First-principles data

According to HSE06, hexagonal In<sub>2</sub>GaAl<sub>2</sub>O<sub>6</sub>N [P6<sub>3</sub>mc] has a calculated minimum vertical gap between the valence and conduction bands of 2.98 eV and a calculated band gap with SOC of 2.97 eV.
At the r2SCAN+rVV10 level, cubic PtSiS [P2<sub>1</sub>3] shows an average volume per atom of 16.2 A^3/atom.